Simulation summary

At the rev-vdW-DF2 level, Pt substituting for In in thortveitite-type In2Ge2O7 (C2/m) (1 in 6) (remark: doubtful: it includes the strain energy of another functional's geometry) shows a substitution energy of 4.45 eV.
At the r2SCAN+rVV10 level, a sheet of HgGaTeI (P3m1) (3 layers) shows a m_h* (harmonic average over directions) of 3.317 m₀.
According to GGA-PBEsol, Ce3In2 (#71) has a magnetic moment per atom of 0.44 μB per atom.
According to HISS, KNaPdS2 (#36) has a m_h* (harmonic average over directions) of 1.490 m₀.
According to r²SCAN, a neutral O vacancy (site 2 of 3) in RhPO5 (C2/c) (28-atom cell) (remark: doubtful: the average over energy may be far from the value at the Fermi level itself, and can even change the other way) has an average DOS within approximately ±0.4 eV of the Fermi level of 0.279 states/eV per atom.
At the HSE level, the Pt_{Pd} defect in LaPdP (#194) (1 out of 8) (remark: doubtful: it includes the strain energy of another functional's geometry) shows a substitution energy of -0.18 eV.
According to SevenNet-0 (machine-learned potential), Sr2AsBr (#141) has an E_f of -1.62 eV atom⁻¹.
At the r²SCAN level, a neutral Si vacancy in Sc2Zn3Si (Fmmm) (36-atom cell, from the pure elements) shows an energy of formation of 2.26 eV.